formula, symmetry, case, theory, theoretical band gap [eV]
Cu1 Ru2 Ta1, I-4m2, using the TaRu2Pt cell parameters, r2SCAN+rVV10, 0.00
Ru1 Zn2 Zr3, P4/mmm, -, HSE06 hybrid DFT, 0.00